Al in Fm-3m, one-dimensional strain normal to (110), laterally clamped | r²SCAN | distance between the Al-Al neighbours that the load stretches most (at 0% tensile strain): 2.820 Å | distance between the Al-Al neighbours that the load stretches most (at 1.2% tensile strain): 2.854 Å | distance between the Al-Al neighbours that the load stretches most (at 3% tensile strain): 2.905 Å | distance between the Al-Al neighbours that the load stretches most (at 6% tensile strain): 2.989 Å | distance between the Al-Al neighbours that the load stretches most (at 9% tensile strain): 3.074 Å | distance between the Al-Al neighbours that the load stretches most (at 12% tensile strain): 3.158 Å